First-principles data

Pb5S4Te (R-3m), +1% (11-20) biaxial strain
functional: PBE0
calculated band-gap energy: 1.42 eV

Al2PAs (Pmc2_1), external pressure of 4 GPa
functional: PET-MAD-S 1.6 (machine-learned potential)
V/N: 20.7 A^3/atom

Cu2CdGeTe4 (I-42m), uniaxial [001] strain of +1.6%, laterally clamped
functional: AM05
strain energy per atom: 1.367 meV/atom
longitudinal stress in uniaxial tension (+) or compression (−): 1.054 GPa

MgNiP (P4/nmm)
functional: PET-OMat-S (machine-learned potential)
lowest zone-center optical phonon frequency (negative if imaginary): 130.8 cm-1